We ran r²SCAN on the Mössbauer hyperfine parameters of 99Ru in molybdenum ruthenium nitride (Mo3Ru2N) (P4132) and found that its isomer shift (IS) at the Ru site relative to Ru metal is 0.11 mm/s, its Ru quadrupole interaction eQV_zz is -0.07 mm/s, its zz component of the Ru electric-field-gradient tensor in its principal axis system is -0.92 ×10²¹ V/m² and its EFG asymmetry parameter η at the Ru site is 0.00.
We ran r²SCAN on the Mössbauer hyperfine parameters of 99Ru in yttrium cobalt ruthenium silicide (Y2CoRuSi2) (P-4m2) and found that its isomer shift (IS) at the Ru site relative to Ru metal is -0.14 mm/s, its Ru quadrupole interaction eQV_zz is 0.17 mm/s, its zz component of the Ru electric-field-gradient tensor in its principal axis system is 2.17 ×10²¹ V/m² and its EFG asymmetry parameter η at the Ru site is 0.00.
When the Mössbauer hyperfine parameters of 99Ru in Nb-Ru-Ir compound Nb2RuIr (P4/mmm) is calculated with r²SCAN, the isomer shift (IS) at the Ru site relative to Ru metal is -0.02 mm/s, the Ru quadrupole interaction eQV_zz is 0.37 mm/s, the zz component of the Ru electric-field-gradient tensor in its principal axis system is 4.80 ×10²¹ V/m² and the EFG asymmetry parameter η at the Ru site is 0.00.
When the Mössbauer hyperfine parameters of 99Ru in La-Mg-Ru compound LaMg4Ru (Pmma) is calculated with r²SCAN, the isomer shift (IS) at the Ru site relative to Ru metal is -0.39 mm/s, the Ru quadrupole interaction eQV_zz is 1.12 mm/s, the zz component of the Ru electric-field-gradient tensor in its principal axis system is 14.5 ×10²¹ V/m² and the EFG asymmetry parameter η at the Ru site is 0.23.
We ran r²SCAN on the Mössbauer hyperfine parameters of 99Ru in ruthenium iridium oxide (RuIrO4) (Cmmm) and found that its isomer shift (IS) at the Ru site relative to Ru metal is -0.27 mm/s, its Ru quadrupole interaction eQV_zz is 1.04 mm/s, its zz component of the Ru electric-field-gradient tensor in its principal axis system is 13.4 ×10²¹ V/m² and its EFG asymmetry parameter η at the Ru site is 0.86.
We ran r²SCAN on the Mössbauer hyperfine parameters of 99Ru in Ru-Pt compound RuPt2 (Cmcm) and found that its isomer shift (IS) at the Ru site relative to Ru metal is -0.33 mm/s, its Ru quadrupole interaction eQV_zz is -0.10 mm/s, its zz component of the Ru electric-field-gradient tensor in its principal axis system is -1.23 ×10²¹ V/m² and its EFG asymmetry parameter η at the Ru site is 0.71.
When the Mössbauer hyperfine parameters of 99Ru in Y-Ru-Pd compound Y3Ru2Pd (P4/mmm) is calculated with r²SCAN, the isomer shift (IS) at the Ru site relative to Ru metal is -0.18 mm/s, the Ru quadrupole interaction eQV_zz is 0.12 mm/s, the zz component of the Ru electric-field-gradient tensor in its principal axis system is 1.49 ×10²¹ V/m² and the EFG asymmetry parameter η at the Ru site is 0.00.
We ran r²SCAN on the Mössbauer hyperfine parameters of 99Ru in LaNiO6RuSr (Pc) and found that its isomer shift (IS) at the Ru site relative to Ru metal is 0.02 mm/s, its Ru quadrupole interaction eQV_zz is 0.06 mm/s, its zz component of the Ru electric-field-gradient tensor in its principal axis system is 0.76 ×10²¹ V/m² and its EFG asymmetry parameter η at the Ru site is 0.96.